Simulation summary

Task: estimate the r2SCAN-D4//ωB97X-D3(BJ) result for the reactant-side complex (gas-phase oxidative addition, Ni(CO)<sub>3</sub> + NH<sub>3</sub> → NiH(NH<sub>2</sub>)(CO)<sub>3</sub>) (spin multiplicity 1) (remark: not checked against measurements).
Answer: enthalpy at 298 K relative to the separated reactants -76.2 kJ/mol

Task: estimate the r2SCAN on r2SCAN+rVV10 geometries result for a free-standing (112) film of 8 cation layers cut from tetragonal (P42/nmc) HfO2 (indexed on a 3.6 × 3.6 × 5.2 Å cell, with 3 H2O taken up on each face per 36 Å² cell) (remark: not checked against measurements).
Answer: energy of the crystal that it was cut from relative to the bulk monoclinic (P21/c) phase 147.5 meV per cation

Task: estimate the LAK on r2SCAN+rVV10 geometries result for phosphorus-doped 2H-MoS<sub>2</sub> (P63/mmc) at a doping level of 3.7×10²⁰ atoms/cm³ (1% S-site substitution) (layered bulk, neutral dopants in a periodic supercell, undoped r2SCAN+rVV10 lattice parameters, without SOC) (remark: not checked against measurements).
Answer: Fermi level below the valence band edge 0.220 eV and Fermi level below the conduction band edge 1.262 eV

Q: What does ωB97X-D3(BJ) give for the abstraction reaction TaI<sub>5</sub> + H → TaI<sub>4</sub> + HI in the gas phase?
A: The Hirshfeld charge on the Ta in the first product is 0.28 e, the H-I distance (new bond in the second product) is 1.61 Å and the H-I Mayer bond order (new bond in the second product) is 0.99.

Q: What does LAK + Boltzmann transport with a constant mean free path give for inverse perovskite Ba<sub>3</sub>PbO (r2SCAN lattice parameters and atomic positions) (remark: the same calculation in r2SCAN missed its lab check; without dispersion, so weakly bound layers or chains may lie too far apart; its Fermi surface is small, so slight doping could change this greatly; it has a gap, or nearly one, in some functional, so may be no metal; the mean Hall coefficient's sign depends on the scattering that is assumed; may not be converged)?
A: The ordinary weak-field Hall coefficient at 295 K (negative if electron-like) is -407 ×10⁻¹⁰ m³/C.

Task: estimate the harmonic transition-state theory on r2SCAN+rVV10//rev-vdW-DF2 result for CH<sub>3</sub>O_ads → HCHO_ads + H_ads on silicon-terminated TaSi<sub>2</sub>(10-12) (remark: the same calculation in rev-vdW-DF2 missed its lab check on barriers; the surface itself rearranges).
Answer: log10 of the backward rate constant in s⁻¹ (300 °C, per site at unit coverages) 1.0

Q: What does r2SCAN+rVV10 give for the band of the N-H stretch of hydrogen-bonded NH3 bonded to Ga (the 3rd highest in wavenumber of 3 such; 3 modes per cell) on (3 NH<sub>2</sub> + NH<sub>3</sub>)/GaN(0001) with one adsorbate atop every surface Ga (cell area 1.0 nm²) (remark: the slab has an unscreened polarization field; rough for a hydrogen-bonded group)?
A: The anharmonic wavenumber (Morse estimate) is 2792 cm-1.

Task: estimate the scalar-relativistic Hartree-Fock result for a neutral S atom interacting with a neutral Cd atom in vacuum (collision: head-on, energy: CM frame, electronic state: lowest found) (remark: not checked against measurements).
Answer: distance of closest approach (at 1 eV) 2.018 Å, distance of closest approach (at 3 eV) 1.844 Å, distance of closest approach (at 10 eV) 1.589 Å, distance of closest approach (at 30 eV) 1.323 Å, distance of closest approach (at 100 eV) 1.030 Å and distance of closest approach (at 300 eV) 0.801 Å